SevenNet-l3i5 (machine-learned potential) predicts that ScInO3 (R32) (-0.5% uniaxial strain along [1-100]) has a strain energy of 0.175 meV/atom and a uniaxial stress (tension positive) of -0.885 GPa.

rev-vdW-DF2 gives WTiSe4 (No. 187) a mass density of 7.151 g/cm^3, a mean NN distance of 2.555 Å, an a of 3.380 Å, a c-axis lattice parameter of 12.86 Å and an average distance from the Ti site to its 6 nearest neighbors of 2.550 Å.

PBE+rVV10L predicts that GeTi3O8 (P-4m2) has a theoretical energy gap of 2.06 eV.

PBE predicts that Sn2CO (No. 166) has a D(E) averaged from about 0.2 eV below to about 0.2 eV above EF of 0.417 states/eV per atom and an average vF of 5.988 10⁵ m/s.

PBE+D3 predicts that Ga5As4Sb (No. 44) (+0.5% biaxial strain parallel to (010)) has a theoretical min. direct gap of 0.200 eV.

r2SCAN predicts that TiCo2Ni (P4/mmm) (+1.6% biaxial strain in the (100) plane, other dimensions held) (remark: doubtful) has a D(E) averaged from about 0.2 eV below to about 0.2 eV above EF of 0.575 states/eV per atom, an average vF of 2.968 10⁵ m/s, a spin polarization ratio near the Fermi energy of -86.54 % and a highest spin magnetic moment among all atomic sites of 1.306 μ_B.

r2SCAN predicts that Ti5Se4 (No. 87) (-1.5% biaxial strain parallel to (001)) has an a of 9.535 Å, a c-axis lattice parameter of 3.528 Å, a mass density of 5.748 g/cm^3, a mean NN distance of 2.575 Å, a minimum first-shell distance around Ti of 2.564 Å and a longest Ti–X distance (X = first-shell neighbor) of 2.829 Å.

LDA gives Mn2CoNi (No. 123) a net magnetization of 1.98 μ_B/atom.

LDA gives ZnCo3C (Pm-3m) an elastic stiffness c44 of 98.64 GPa, a highest spin magnetic moment among all atomic sites of 0.342 μ_B, a Poisson's ratio (Hill) of 0.289, a vL (polycrystal) of 7.116 km s⁻¹, a vt (polycrystal) of 3.875 km s⁻¹ and a ΘD (elastic) of 601.6 K.

PBE predicts that InAlS3 (No. 148) has a theoretical min. direct gap of 1.767 eV.

PBEsol gives Pd3NiGe2Si2 (No. 6) a D(E) averaged from about 0.2 eV below to about 0.2 eV above EF of 0.267 states/eV per atom.

rev-vdW-DF2 predicts that TaPtS4 (No. 12) has a cell volume per atom of 19.6 Å³/atom.